Computed values

NbRh2Al3 [P4/mmm], -2% biaxial strain in the (001) plane by r2SCAN (remark: without LO-TO splitting) → highest phonon wavenumber at q = 0 (without LO–TO splitting) 400 cm⁻¹